DFT results

In dangling bond (back-bonded to two P and one O) near the Al<sub>2</sub>O<sub>3</sub>/In-terminated InP(001) interface, 0.3 Å into InP from its cation-terminated (001) underside, which forms interface 2 with Al<sub>2</sub>O<sub>3</sub> / HISS (remark: one site in one model; shallow levels aren't counted; the defect moves or rebonds away from this site) / lowest-energy charge state over the entire InP bandgap: 1 e
interstitial H near the interface of HfO2 on In-terminated InP(001), 0.1 Å into the amorphous HfO2 from interface 2, the lower cation-terminated (001) face of InP against HfO2, bonded to 1 O at charge +1, bonded to 1 O at charge -1 / hybrid DFT (HSE06) (remark: one site in one model; shallow levels aren't counted) / lowest-energy charge state over the entire InP bandgap: 1 e